Simulation summary

Compound & Symmetry & System & Theory & Remark & ²⁷Al Fermi contact coupling A$_{iso}$ [MHz] & ²⁷Al dipolar hyperfine coupling b (A$_{∥}$ = a$_{iso}$ + 2b) [MHz] \\
\hline
α-alumina & R$\bar{3}$c, rhombohedral & complex formed by Zn incorporated on the Al sublattice and C incorporated on the O sublattice, charge 0, spin 1/2, about C1 symmetry, nucleus: Al with 5 O at 1.85 to 1.99 Å and 1 C at 2.04 Å, 2.04 Å from the atom with the most spin & DD-PBE0 on HSE06 geometries & this charge is never the stable one; the isotropic part lacks core polarization & 48.5 & 7.22 \\
wurtzite aluminum nitride & - & complex formed by Ti incorporated on the Al sublattice and O incorporated on the N sublattice, charge 0, spin 1, about Cs symmetry, nucleus: Al with 4 N at 1.85 to 1.92 Å, 2.98 Å from the atom with the most spin, mean of 2 alike & HSE06 & the isotropic part lacks core polarization & 6.69 & 0.44 \\